r2SCAN+rVV10 predicts that InSbSe2 [R-3m] has a crystal density of 6.15 g/cm3, an E_hull (compound itself excluded from the hull) of 162 meV/atom, a cohesive energy of 3.04 eV per atom and a density of states at the Fermi energy of 0.04 per eV per atom.

the RPA on the spins' coupling (on r2SCAN+U's orbitals) gives Cr4Li2Si4O13 [P-1] an E_AFM − EFM (RPA) of -23 meV per magnetic atom.

rev-vdW-DF2 gives As2TeSe2 [C2/m] a ΔHf of -0.1 eV per atom.

r²SCAN gives AlRhLa [Pnma] a magnetic moment per atom of 0.0 μB/atom.

r²SCAN predicts that the (12-1) facet of K6Si2OS6 [P21/c] (remark: perhaps lowered by a distortion) has a surface energy per unit area of 0.4 J m⁻².

r²SCAN predicts that Al5Sc3O12 [Ia-3d] has an average volume per atom of 10 Å³ per atom.

r2SCAN+rVV10 predicts that Na2S4O6·2H2O [C2] has a magnetic moment per atom of 0.0 μB/atom.

r2SCAN+U gives MgMoF6 [R-3] a shear modulus of elasticity of 26 GPa and an E of 55 GPa.

r²SCAN predicts that the (110) surface of KInSe2 [I4/mcm] has a VBM depth below vacuum of 3.8 eV.

r²SCAN gives Ga4CuMn5 [P4/mmm] a magnetic moment per atom of 0.4 μB/atom.

r²SCAN gives SnGa4O7 [Pmn21] a r2SCAN electronic dielectric constant of 3.54.

HSE predicts that gallium antimonide-I has a calculated band-gap energy of 0.9 eV. Measurements on GaSb (F-43m) find a band gap of 0.72 eV (sphalerite).

r²SCAN predicts that RbSc5S8 [C2/m] has a ΔHf of -2.2 eV per atom.

r²SCAN gives the (311) surface of HgAl2S4 [Fd-3m] a surface energy per unit area of 0.5 J m⁻².

r²SCAN predicts that GaTi5Sb3 [P63/mcm] has a ΔHf of -0.6 eV per atom.

GGA-PBEsol predicts that Co2Sc3 [C2/m] has a shear modulus of elasticity of 25 GPa and an E of 70 GPa.

RPBE against the same mixture relaxed again gives TiGeO4 [I41md] (compare: mixture) an energy above the competing-phase mixture (RPBE) of 60 meV/atom.

r2SCAN+rVV10 predicts that Sc4C3 [I-43d] has a crystal density of 3.87 g/cm3, an E_hull (compound itself excluded from the hull) of -57 meV/atom and a cohesive energy of 6.38 eV per atom.

r²SCAN gives the (001) facet of Pd5Mn [Cmmm] a surface energy per unit area of 1.8 J m⁻².

the RPA on formation and cohesion (on r2SCAN's orbitals) predicts that HfSiS [P4/nmm] has a cohesive energy in the random-phase approximation of 5.73 eV per atom and a formation energy in the random phase approximation of -1.21 eV per atom.

derived from AFQMC on cohesion (with the RPA's size correction) predicts that rutile tin dioxide has a correlation contribution to E_coh of 2.20 eV per atom.

r²SCAN predicts that the (100) surface of RhAu8 [I4/mmm] has a surface energy per unit area of 1.2 J m⁻².

r2SCAN+U predicts that AgCoF5 [C2/c] has a bulk modulus B0 of 34 GPa.

r²SCAN predicts that the (010) facet of ScGeTe4 [Cmc21] has an electron work function of 5.1 eV.